Simulation summary

Calculations on monoclinic InN4Sc2Y [P2/m, monoclinic] with DFT-PBEsol yield a Voigt–Reuss–Hill shear modulus of 125.2 GPa, a polycrystalline Young's modulus (Hill) of 308.1 GPa and a Poisson's ratio (Voigt–Reuss–Hill average) of 0.230.